Within SCAN, PbIrScMg in #216 is found to have a calculated smallest direct gap of 0.393 eV.
Within optPBE-vdW, Y2GaSi2 in P4/mbm is found to have a formation energy of -0.7 eV/atom.
Cu₃Mg₂Ge in #166 was studied in DFT (PBEsol), where its resistivity times mean free path, ρλ (along c) equals 11.93 10⁻¹⁶ Ω m².
ordered PbGe₀.₅Si₀.₅O₄ in #12 (on the lattice of Sn2GeSiO8) was studied in DFT (PBEsol) (remark: doubtful: a control may not isolate what it is meant to, or may not be quite as described), where its calculated band gap equals 0.9 eV.
Within GFN1-xTB (tight binding), ordered Sn₀.₂Si₀.₈C in #156 is found to have a calculated band gap of 1.9 eV.
Within HSE06 hybrid DFT, nickel oxide (NiO) in #166 is found to have a largest spin moment on one atom of 1.701 μB. Experiment gives NiO (R-3m) an ordered moment of 2 μB (rhombohedral, for Ni, neutron diffraction).
CuNb₂ in #140 was studied in r2SCAN meta-GGA, where its calculated band gap equals 0.0 eV.
ordered MgLaAgSi₁.₅Ge₀.₅ in #5 was studied in r2SCAN meta-GGA, where its formation energy equals -0.5 eV/atom.
Within DFT (PBEsol), KNaS2O5 in P21/m is found to have a bulk modulus of 14 GPa.
ordered MnCo₂In₁.₅Ga₁.₅ in #139 was studied in SevenNet-l3i5 (machine-learned potential), where its shear modulus (Hill average) equals 19.77 GPa, its Young's modulus (Hill average) equals 55.79 GPa, its highest zone-centre vibration of the computed cell equals 209.1 cm⁻¹, its energy of mixing from MnCo2Ga3 and MnCo2In3 in the P4/mmm structure equals 59.28 meV/atom, its Poisson's ratio (Hill average) equals 0.411 and its longitudinal speed of sound in a polycrystal equals 3.916 km/s.
Within r2SCAN meta-GGA, Zn₂CdSe₃ in #44 (at 4 GPa) is found to have a lowest optical phonon at the zone centre (negative if imaginary) of 44.90 cm⁻¹, a mean electronic relative permittivity of 6.425 and a long-wavelength refractive index (mean over directions) of 2.535.
β-krypton difluoride (at 1 GPa) was studied in r2SCAN+rVV10, where its calculated band gap equals 3.2 eV.
CuRuHf₂ in #123 was studied in DFT (PBEsol), where its density equals 13.14 g/cm³, its mean distance to the nearest neighbour equals 2.776 Å, its lattice constant a equals 3.190 Å, its lattice constant c equals 6.479 Å and its mean distance from the Cu site to its 8 nearest neighbours equals 2.779 Å.
In₂H₂O₂SeS in #6 was studied in DFT-LDA, where its calculated smallest direct gap equals 0.793 eV.
InHHfF₆ in #1 was studied in HSE06 hybrid DFT, where its calculated band gap equals 5.3 eV.
ordered RuGa₀.₅Al₀.₅ in #225 was studied in r2SCAN meta-GGA (remark: without LO-TO splitting), where its highest zone-center phonon frequency equals 322 cm-1.